First-principles data

the deprotonation of [B(C₃H₃O₄)(OH)₂(H₂O)] in water to give [B(C₃H₂O₄)(OH)₂]⁻, H₂O and H⁺ (ligand, in any protonation state: malonate) was studied in DLPNO-CCSD(T)/CBS//B3LYP-D4 plus ωB97M-V/SMD solvation with no outer waters and a literature proton hydration energy (remark: the same calculation in ωB97M-V/SMD missed its lab check; the method's mean absolute error on like measurements is 4.4 log units), where its pKa (25 °C) equals -6.2.

the aqueous-phase conversion of [Mn(H₃SiO₄)(H₂O)₅]⁺ to [Mn(H₃SiO₄)(OH)(H₂O)₄] with release of H⁺ (ligand, in any protonation state: silicate) was studied in r²SCAN-D4/SMD//B3LYP-D4 with 12 explicit outer waters (remark: the same calculation in ωB97M-V/SMD missed its lab check; the method's mean absolute error on like measurements is 2.6 log units), where its pKa (25 °C) equals 7.1.

the reaction [Sn(C₂HO₄)(H₂O)₃]⁺ ⇌ [Sn(C₂O₄)(H₂O)₂] + H₂O + H⁺ in aqueous solution (ligand, in any protonation state: oxalate) was studied in r²SCAN-D4/SMD//B3LYP-D4 with 12 explicit outer waters (remark: the same calculation in ωB97M-V/SMD missed its lab check; the method's mean absolute error on like measurements is 2.6 log units), where its pKa (25 °C) equals -2.0.

the aqueous-phase conversion of [Au(C₂H₉N₂)(OH)]⁺ to [Au(C₂H₈N₂)(OH)] with release of H⁺ (ligand, in any protonation state: ethylenediamine) was studied in PBE0-D3(BJ)/SMD//B3LYP-D4 with no outer waters and a literature proton hydration energy (remark: the same calculation in ωB97M-V/SMD missed its lab check; the method's mean absolute error on like measurements is 4.1 log units), where its pKa (25 °C) equals 8.9.

Within ωB97M-V/C-PCM//B3LYP-D4 with no outer waters and a literature proton hydration energy, the aqueous equilibrium [Pb(C₆H₅N₃)(H₂O)₄]²⁺ + H₂O ⇌ [Pb(C₆H₄N₃)(H₂O)₅]⁺ + H⁺ (ligand, in any protonation state: benzotriazole) (remark: the same calculation in ωB97M-V/SMD missed its lab check) is found to have a pKa (25 °C) of -0.7.

the dissociation of [Ga(C₂H₃N₃)₂(H₂O)₄]³⁺ into [Ga(C₂H₃N₃)₂(OH)(H₂O)₃]²⁺ and H⁺ in water (ligand, in any protonation state: 1,2,4-triazole) was studied in r²SCAN-D4/SMD//B3LYP-D4 with 12 explicit outer waters (remark: the same calculation in ωB97M-V/SMD missed its lab check; the method's mean absolute error on like measurements is 2.6 log units; a structure keeps a stray imaginary mode), where its pKa (25 °C) equals -1.2.

Within LC-ωPBE-D3(BJ)/SMD//B3LYP-D4 with no outer waters and a literature proton hydration energy, the acid dissociation [Sn(C₂H₄NO₂)(OH)₃(H₂O)] ⇌ [Sn(C₂H₄NO₂)(OH)₄]⁻ + H⁺ in water (ligand, in any protonation state: glycinate) (remark: the same calculation in ωB97M-V/SMD missed its lab check; the method's mean absolute error on like measurements is 4.1 log units) is found to have a pKa (25 °C) of 6.3.

the aqueous-phase conversion of [Pt(C₂H₃O₂)(H₂O)₃]⁺ to [Pt(C₂H₃O₂)(OH)(H₂O)₂] with release of H⁺ (ligand, in any protonation state: acetate) was studied in ωB97M-V/SMD//B3LYP-D4 with 12 explicit outer waters plus a DLPNO-CCSD(T) correction found without them (remark: the same calculation in ωB97M-V/SMD missed its lab check; the method's mean absolute error on like measurements is 1.9 log units), where its pKa (25 °C) equals 1.3.

Within PBE0-D3(BJ)/SMD//B3LYP-D4 with no outer waters and a literature proton hydration energy, the reaction [Sr(NO₃)(H₂O)₈]⁺ ⇌ [Sr(NO₃)(OH)(H₂O)₆] + H₂O + H⁺ in aqueous solution (ligand, in any protonation state: nitrate) (remark: the same calculation in ωB97M-V/SMD missed its lab check; the method's mean absolute error on like measurements is 4.1 log units) is found to have a pKa (25 °C) of 18.0.

the reaction [La(C₆H₄O₂)(H₂O)₇]⁺ ⇌ [La(C₆H₄O₂)(OH)(H₂O)₄] + 2 H₂O + H⁺ in aqueous solution (ligand, in any protonation state: catecholate) was studied in ωB97M-V/C-PCM//B3LYP-D4 with no outer waters and a literature proton hydration energy (remark: the same calculation in ωB97M-V/SMD missed its lab check), where its pKa (25 °C) equals 12.5.

Within ωB97M-V/SMD//B3LYP-D4 with no outer waters and a literature proton hydration energy, the aqueous reaction [Ca(C₂H₄NO₂)(H₂O)₅]+ + H₂O ⇄ [Ca(C₂H₄NO₂)(OH)(H₂O)₅] + H+ (ligand, in any protonation state: glycinate) (remark: this method missed its lab check; the method's mean absolute error on like measurements is 4.1 log units) is found to have a pKa (25 °C) of 16.5 and a standard free energy of reaction (ΔG°_r, 25 °C) of 94.0 kJ/mol.

the aqueous-phase conversion of [Pt(C₅H₇O₂)(H₂O)₂]⁺ to [Pt(C₅H₇O₂)(OH)(H₂O)] with release of H⁺ (ligand, in any protonation state: acetylacetonate) was studied in PBE0-D3(BJ)/SMD//B3LYP-D4 with no outer waters and a literature proton hydration energy (remark: the same calculation in ωB97M-V/SMD missed its lab check; the method's mean absolute error on like measurements is 4.1 log units; a structure keeps a stray imaginary mode), where its pKa (25 °C) equals 4.9.

the aqueous-phase conversion of [Fe(C₂H₄NO₂)(H₂O)₄]⁺ to [Fe(C₂H₄NO₂)(OH)(H₂O)₃] with release of H⁺ (ligand, in any protonation state: glycinate) was studied in r²SCAN-D4/SMD//B3LYP-D4 with no outer waters and a literature proton hydration energy (remark: the same calculation in ωB97M-V/SMD missed its lab check; the method's mean absolute error on like measurements is 4.0 log units), where its pKa (25 °C) equals 9.9.

Within PBE0-D3(BJ)/SMD//B3LYP-D4 with no outer waters and a literature proton hydration energy, the acid dissociation [Ag(C₂HO₄)(H₂O)₂] ⇌ [Ag(C₂O₄)(H₂O)₂]⁻ + H⁺ in water (ligand, in any protonation state: oxalate) (remark: the same calculation in ωB97M-V/SMD missed its lab check; the method's mean absolute error on like measurements is 4.1 log units) is found to have a pKa (25 °C) of 6.2.

the reaction [Pb(C₄H₅O₆)(H₂O)₃]⁺ ⇌ [Pb(C₄H₄O₆)(H₂O)₂] + H₂O + H⁺ in aqueous solution (ligand, in any protonation state: L-tartrate) was studied in PBE0-D3(BJ)/SMD//B3LYP-D4 with 12 explicit outer waters (remark: the same calculation in ωB97M-V/SMD missed its lab check; the method's mean absolute error on like measurements is 2.2 log units), where its pKa (25 °C) equals -3.4.

the reaction [LaCl₂(H₂O)₇]⁺ ⇌ [LaCl₂(OH)(H₂O)₄] + 2 H₂O + H⁺ in aqueous solution was studied in r²SCAN-D4/SMD//B3LYP-D4 with no outer waters and a literature proton hydration energy (remark: the same calculation in ωB97M-V/SMD missed its lab check; the method's mean absolute error on like measurements is 4.0 log units), where its pKa (25 °C) equals 13.0.

the acid dissociation [La(NO₃)(H₂O)₇]²⁺ ⇌ [La(NO₃)(OH)(H₂O)₆]⁺ + H⁺ in water (ligand, in any protonation state: nitrate) was studied in LC-ωPBE-D3(BJ)/SMD//B3LYP-D4 with no outer waters and a literature proton hydration energy (remark: the same calculation in ωB97M-V/SMD missed its lab check; the method's mean absolute error on like measurements is 4.1 log units), where its pKa (25 °C) equals 13.7.

Within PBE0-D3(BJ)/SMD//B3LYP-D4 with no outer waters and a literature proton hydration energy, the dissociation equilibrium [Sc(HSO₄)(H₂O)₆]²⁺ ⇄ H⁺ + [Sc(SO₄)(H₂O)₅]⁺ + H₂O in aqueous medium (ligand, in any protonation state: sulfate) (remark: the same calculation in ωB97M-V/SMD missed its lab check; the method's mean absolute error on like measurements is 4.1 log units) is found to have a pKa (25 °C) of -8.3.

the dissociation equilibrium [Hf(C₂O₄)(H₂O)₆]²⁺ ⇄ H⁺ + [Hf(C₂O₄)(OH)(H₂O)₄]⁺ + H₂O in aqueous medium (ligand, in any protonation state: oxalate) was studied in ωB97M-V/SMD//B3LYP-D4 with no outer waters and a literature proton hydration energy (remark: this method missed its lab check; the method's mean absolute error on like measurements is 4.1 log units), where its pKa (25 °C) equals -5.2 and its standard free energy of reaction (ΔG°_r, 25 °C) equals -29.8 kJ/mol.

Within PBE0-D3(BJ)/SMD//B3LYP-D4 with 12 explicit outer waters, the aqueous equilibrium [Bi(C2HO4)(H2O)6]²⁺ ⇌ [Bi(C2O4)(H2O)6]⁺ + H⁺ (ligand, in any protonation state: oxalate) (remark: the same calculation in ωB97M-V/SMD missed its lab check; the method's mean absolute error on like measurements is 2.2 log units) is found to have a pKa (25 °C) of -4.5.

Within DLPNO-CCSD(T)/CBS//B3LYP-D4 plus ωB97M-V/SMD solvation with no outer waters and a literature proton hydration energy, the aqueous equilibrium [Sn(C6H4O2)(H2O)2] ⇌ [Sn(C6H4O2)(OH)]⁻ + H2O + H⁺ (ligand, in any protonation state: catecholate) (remark: the same calculation in ωB97M-V/SMD missed its lab check; the method's mean absolute error on like measurements is 4.4 log units) is found to have a pKa (25 °C) of 5.3.

Within LC-ωPBE-D3(BJ)/SMD//B3LYP-D4 with no outer waters and a literature proton hydration energy, the aqueous-phase conversion of [Hg(C₂H₃O₂)(H₂O)₃]⁺ to [Hg(C₂H₃O₂)(OH)(H₂O)₂] with release of H⁺ (ligand, in any protonation state: acetate) (remark: the same calculation in ωB97M-V/SMD missed its lab check; the method's mean absolute error on like measurements is 4.1 log units) is found to have a pKa (25 °C) of -0.1.

the acid dissociation [Y(H₂PO₄)(H₂O)₇]²⁺ ⇌ [Y(HPO₄)(H₂O)₇]⁺ + H⁺ in water (ligand, in any protonation state: phosphate) was studied in PBE0-D3(BJ)/SMD//B3LYP-D4 with 12 explicit outer waters (remark: the same calculation in ωB97M-V/SMD missed its lab check; the method's mean absolute error on like measurements is 2.2 log units), where its pKa (25 °C) equals -0.2.

the aqueous equilibrium [Ca(C4H5O6)(H2O)7]⁺ ⇌ [Ca(C4H4O6)(H2O)5] + 2 H2O + H⁺ (ligand, in any protonation state: L-tartrate) was studied in LC-ωPBE-D3(BJ)/SMD//B3LYP-D4 with no outer waters and a literature proton hydration energy (remark: the same calculation in ωB97M-V/SMD missed its lab check; the method's mean absolute error on like measurements is 4.1 log units), where its pKa (25 °C) equals -0.1.

the reaction [La(C₃H₂O₄)(H₂O)₈]⁺ ⇌ [La(C₃H₂O₄)(OH)(H₂O)₆] + H₂O + H⁺ in aqueous solution (ligand, in any protonation state: malonate) was studied in ωB97M-V/C-PCM//B3LYP-D4 with no outer waters and a literature proton hydration energy (remark: the same calculation in ωB97M-V/SMD missed its lab check), where its pKa (25 °C) equals 9.2.

Within r²SCAN-D4/SMD//B3LYP-D4 with no outer waters and a literature proton hydration energy, the aqueous deprotonation step [TaO(C₆H₄O₂)(OH)₂(H₂O)]⁻ → [TaO(C₆H₄O₂)(OH)₃]²⁻ + H⁺ (ligand, in any protonation state: catecholate) (remark: the same calculation in ωB97M-V/SMD missed its lab check; the method's mean absolute error on like measurements is 4.0 log units) is found to have a pKa (25 °C) of 11.7.

[Ta(C₄H₃O₆)(OH)₃]⁻ + H₂O = [Ta(C₄H₃O₆)(OH)₄]²⁻ + H⁺ (aqueous) (ligand, in any protonation state: L-tartrate) was studied in ωB97M-V/SMD//B3LYP-D4 with no outer waters and a literature proton hydration energy (remark: this method missed its lab check; the method's mean absolute error on like measurements is 4.1 log units), where its pKa (25 °C) equals 8.1 and its standard free energy of reaction (ΔG°_r, 25 °C) equals 46.4 kJ/mol.

Within PBE0-D3(BJ)/SMD//B3LYP-D4 with no outer waters and a literature proton hydration energy, the aqueous-phase conversion of [Sc(C₆H₄O₂)(H₂O)₄]⁺ to [Sc(C₆H₄O₂)(OH)(H₂O)₃] with release of H⁺ (ligand, in any protonation state: catecholate) (remark: the same calculation in ωB97M-V/SMD missed its lab check; the method's mean absolute error on like measurements is 4.1 log units) is found to have a pKa (25 °C) of 7.0.

Within LC-ωPBE-D3(BJ)/SMD//B3LYP-D4 with no outer waters and a literature proton hydration energy, the aqueous equilibrium [Ce(C2H5O7P2)(H2O)6] ⇌ [Ce(C2H4O7P2)(H2O)4]⁻ + 2 H2O + H⁺ (ligand, in any protonation state: 1-hydroxyethane-1,1-diphosphonate) (remark: the same calculation in ωB97M-V/SMD missed its lab check; the method's mean absolute error on like measurements is 4.1 log units) is found to have a pKa (25 °C) of 10.5.

Within r²SCAN-D4/SMD//B3LYP-D4 with 12 explicit outer waters, the deprotonation of [Ce(C₆H₅O₇)(H₂O)₆] in water to give [Ce(C₆H₅O₇)(OH)(H₂O)₄]⁻, H₂O and H⁺ (ligand, in any protonation state: citrate) (remark: the same calculation in ωB97M-V/SMD missed its lab check; the method's mean absolute error on like measurements is 2.6 log units; Ce's f orbital was held fixed, which can move it by several kJ/mol) is found to have a pKa (25 °C) of 6.9.

the acid dissociation [Fe(C₃H₂O₄)(H₂O)₄] ⇌ [Fe(C₃H₂O₄)(OH)(H₂O)₃]⁻ + H⁺ in water (ligand, in any protonation state: malonate) was studied in ωB97M-V/SMD//B3LYP-D4 with 12 explicit outer waters (remark: this method missed its lab check; the method's mean absolute error on like measurements is 1.6 log units), where its pKa (25 °C) equals 9.6 and its standard free energy of reaction (ΔG°_r, 25 °C) equals 54.8 kJ/mol.

the aqueous deprotonation step [Mg(C₂H₅O₇P₂)(H₂O)₄]⁻ → [Mg(C₂H₄O₇P₂)(H₂O)₄]²⁻ + H⁺ (ligand, in any protonation state: 1-hydroxyethane-1,1-diphosphonate) was studied in ωB97M-V/C-PCM//B3LYP-D4 with no outer waters and a literature proton hydration energy (remark: the same calculation in ωB97M-V/SMD missed its lab check), where its pKa (25 °C) equals 14.1.